Calculated properties

When MgCdCu3Sn [P63mc] (on the lattice of MgCdCu3Ga) is calculated with WC, the DOS within ~0.4 eV of E<sub>F</sub> is 0.231 states/eV per atom.

When Ta<sub>2</sub>MoWSi<sub>2</sub>C<sub>6</sub> [No. 8] (+2.4% isotropic strain within the (001) plane) is calculated with GGA-PBEsol, the calculated electronic band gap is 0.00 eV.

When VFe<sub>5</sub>S<sub>8</sub> [No. 6] (-0.8% isotropic strain within the (001) plane) is calculated with GGA-PBEsol, the DOS within ~0.4 eV of E<sub>F</sub> is 0.722 states/eV per atom, the energy relative to the unstrained structure is 1.160 meV/atom and the average in-plane stress (tensile positive) is -1.573 GPa.

We ran GGA-PBEsol on Pb2MgSn2Se5 [R-3m] and found that its DOS within ~0.2 eV of E<sub>F</sub> is 0.025 states/eV per atom.

We ran GGA-PBEsol on Ru<sub>2</sub>TaVO<sub>8</sub> [No. 44] (-1.2% isotropic strain within the (010) plane) and found that its DOS within ~0.4 eV of E<sub>F</sub> is 0.411 states/eV per atom, its energy relative to the unstrained structure is 5.891 meV/atom and its average in-plane stress (tensile positive) is -7.819 GPa.

When rutile MgF<sub>2</sub> [No. 136] (-1% isotropic strain within the (001) plane) is calculated with optB88-vdW (remark: doubtful: the differences between the cells may be largely numerical noise or rounding), the wavenumber of the lowest-lying optical phonon at the Brillouin zone centre (negative if imaginary) is 49.11 cm⁻¹.

When Hg2Zn2Se3Te [C2] (on the lattice of Cd2Zn2Se3Te) is calculated with HSE, the calculated E<sub>g</sub> (direct) is 0.980 eV.

When Mn<sub>2</sub>Ga<sub>2</sub>Si [No. 164] (-1% isotropic strain within the (0001) plane) is calculated with r²SCAN (remark: doubtful), the volume is 14.3 Å³/atom.

We ran GGA-PBEsol on VCu<sub>2</sub> [No. 63] and found that its volume is 12.0 Å³/atom.

When MgVI<sub>4</sub> [No. 10] is calculated with r2SCAN+D3(BJ) (remark: doubtful), the effective mass of electrons is 1.25 m_e.

When MgCu<sub>2</sub>F<sub>6</sub> [No. 162] is calculated with vdW-DF-cx, the DOS within ~0.2 eV of E<sub>F</sub> is 0.986 states/eV per atom, the electron spin polarization in an energy window around E<sub>F</sub> is -100 % and the max. atomic spin moment m<sub>s</sub> is 0.736 Bohr magnetons.

When BaZn<sub>2</sub>Si [No. 160] is calculated with r²SCAN, the DOS within ~0.2 eV of E<sub>F</sub> is 0.438 states/eV per atom, the mean Fermi speed is 4.007 10⁵ m/s, the Hill shear modulus is 29.57 GPa, the E<sub>VRH</sub> is 73.41 GPa, the elastic constant C<sub>11</sub> is 97.02 GPa and the elastic constant C<sub>12</sub> is 33.24 GPa.

As measured, Ni (Fm-3m) has a saturation moment per atom of 0.606 μB (extrapolated to 0 K). We ran rev-vdW-DF2 on hexagonal close-packed Ni and found that its magnetic moment is 0.61 Bohr magnetons per atom.

When Ba<sub>5</sub>Se<sub>2</sub>S<sub>2</sub>Te [No. 71] is calculated with M05, the calculated E<sub>g</sub> (direct) is 3.924 eV.

When Ti<sub>3</sub>Ru [No. 123] is calculated with r²SCAN, the formation energy from the elements is -0.39 eV atom⁻¹.

When Y<sub>2</sub>CS [No. 166] is calculated with PET-MAD-S 1.6 (machine-learned potential), the formation energy from the elements is -1.59 eV atom⁻¹.

We ran rVV10 on Si<sub>2</sub>H<sub>2</sub>Cl<sub>4</sub> [No. 14] (+1.5% [001] uniaxial strain) and found that its volume is 22.4 Å³/atom.

When Cu4P2BrCl [I-4] is calculated with vdW-DF2 (remark: doubtful: it includes the strain energy of another functional's geometry), the formation energy from the elements is -0.17 eV atom⁻¹.

When Mn5Co [Amm2] is calculated with PET-OMat-S (machine-learned potential), the wavenumber of the lowest-lying optical phonon at the Brillouin zone centre (negative if imaginary) is 141.0 cm⁻¹.

We ran revTPSS on Nb3MoRu2 [P4/mmm] (-1% biaxial strain in the (001) plane) and found that its DOS within ~0.2 eV of E<sub>F</sub> is 0.792 states/eV per atom.

We ran HSE on Tl<sub>6</sub>WO<sub>12</sub> [No. 148] and found that its mass density is 10.37 g/cm³, its nearest-neighbor distance averaged over all atoms is 2.042 Å, its unit-cell parameter a is 9.734 Å, its unit-cell edge length c is 9.378 Å and its mean distance d<sub>avg</sub> of the 7 nearest atoms from the Tl site is 2.359 Å.

When Nb<sub>4</sub>Ga<sub>2</sub>BC [No. 164] is calculated with r²SCAN, the volume is 14.8 Å³/atom.

When Cs<sub>4</sub>IrS<sub>4</sub> [No. 12] (+1.5% [100] uniaxial strain) is calculated with GGA-PBEsol (remark: not the ground state), the max. atomic spin moment m<sub>s</sub> is 1.234 Bohr magnetons, the energy relative to the unstrained structure is 0.395 meV/atom and the uniaxial stress σ (positive in tension) is 0.238 GPa.

We ran PET-MAD-S 1.6 (machine-learned potential) on KZnP [No. 187] (using the RbZnP cell parameters) and found that its elastic constant C<sub>44</sub> is 11.07 GPa, its polycrystalline Poisson's ratio ν (Hill average) is 0.205, its longitudinal sound velocity v<sub>l</sub> (polycrystalline) is 4.689 km s⁻¹, its transverse elastic wave velocity in the polycrystal is 2.855 km s⁻¹ and its θ<sub>D</sub> from the mean sound velocity is 317.5 K.

When C<sub>2</sub>BiO<sub>3</sub> [No. 12] is calculated with MVS, the calculated electronic band gap is 2.35 eV.

When ZnWN<sub>2</sub> [No. 194] is calculated with r²SCAN, the effective mass of electrons is 0.46 m_e.

When mitrofanovite Pt3Te4 [R-3m] is calculated with HSE (remark: doubtful: it includes the strain energy of another functional's geometry), the formation energy from the elements is -0.50 eV atom⁻¹.

We ran SevenNet-0 (machine-learned potential) on Ni<sub>12</sub>AlSb<sub>3</sub> [No. 123] and found that its Hill shear modulus is 49.44 GPa, its E<sub>VRH</sub> is 135.5 GPa, its elastic constant C<sub>11</sub> is 228.0 GPa, its elastic constant C<sub>12</sub> is 146.1 GPa, its elastic constant C<sub>13</sub> is 148.2 GPa and its elastic constant C<sub>33</sub> is 227.9 GPa.

We ran GGA-PBEsol on Ba<sub>4</sub>YSbS<sub>8</sub> [No. 65] and found that its calculated electronic band gap is 0.41 eV.

When Sc6Zn6SnPb2 [C2/m] (at 6 GPa) is calculated with MACE-MPA-0 (machine-learned potential), the volume is 18.5 Å³/atom.

We ran PET-OMAD-S (machine-learned potential) on Sr8AgN4 [R-3m] and found that its elastic constant C<sub>44</sub> is 6.33 GPa, its polycrystalline Poisson's ratio ν (Hill average) is 0.281, its longitudinal sound velocity v<sub>l</sub> (polycrystalline) is 3.230 km s⁻¹, its transverse elastic wave velocity in the polycrystal is 1.782 km s⁻¹ and its θ<sub>D</sub> from the mean sound velocity is 193.7 K.

We ran HSE on TaNiB [No. 63] (under an applied pressure of 2 GPa) and found that its DOS within ~0.2 eV of E<sub>F</sub> is 0.234 states/eV per atom.